Computed values

Compound	Space group	Case	Theory	Substitution energy [eV]
Al4Ta2Sc	I4/mmm, tetragonal	Zr_Ta defect, on 1 of 8 sublattice sites	DFT-PBEsol	0.02